{"formula": "F-43m 3C-SiC with P impurities filling 3.7% of the C sites (N_P = 1.8×10²¹ cm⁻³)", "case": "periodic array of neutral dopants, at the undoped r2SCAN lattice, no spin-orbit coupling", "xc": "HSE06 on r2SCAN geometries", "remark": "this method missed its lab check", "computed E_g(doped) − E_g(undoped), taken between host-like band edges [eV]": -0.206}
{"formula": "Cu (fcc)/ZrSi2 (C49) interface in the (111)/(001) orientation", "case": "listed from the bottom up, matched at 19:4 surface cells, strained by up to 2.4%, each crystal's close-packed rows turned from the last one's by 1°", "xc": "LAK + Landauer transport", "remark": "the same calculation in r2SCAN missed its lab check on sharp joins of pure metals; an idealized interface; may not be converged", "RA [fΩ m²]": 5.29, "mean electron reflection probability for incidence from the lower Cu [%]": 87.4, "average reflection probability of electrons arriving from the overlying ZrSi2 [%]": 61.2, "Landauer G/A [×10¹⁵ S/m²]": 0.1405}
{"formula": "bare amorphous InGaZnO4", "case": "surface Zn atom (bonded to 3 O, and to N of the adsorbate; 1.6 Å below the adsorbate-free surface's top heavy atom) beside intact adsorbed pyridine, coverage 0.86 per nm²", "xc": "PBEsol ΔSCF on r2SCAN+rVV10 geometries", "remark": "its lab check passed, but had no case like this; one small patch, and a learned potential made the glass", "Zn 2p3/2 core-level shift with respect to the substrate line [eV]": 0.22}
{"formula": "wurtzite GaN with Sc on 8.33% of the cation sites", "case": "stress-free, one quasi-random Ga44Sc4N48 cell, uniform polarization reversal through the layered hexagonal structure", "xc": "r2SCAN+rVV10", "remark": "not checked against measurements", "ferroelectric switching barrier [meV per formula unit]": 410.6, "energy of the switched state referenced to the as-built state, dopants staying on the same sites [meV per formula unit]": 0.0}